{"compound": "C on Si's site near the interface of SiO2 on 4H-SiC(11-20)", "system": "2.0 Å into the amorphous SiO2 from interface 2, at a site bonded to 1 C + 3 O", "method": "r2SCAN", "remark": "one site in one model; one charge is only metastable; includes a wider rearrangement of the stack; not converged with the cell's size; its depth differs with its charge; the same calculation in HSE06 missed its lab check", "(0/-1) charge transition level above the VBM of 4H-SiC [eV]": 2.68, "(-1/-2) charge transition level above the VBM of 4H-SiC [eV]": 2.64}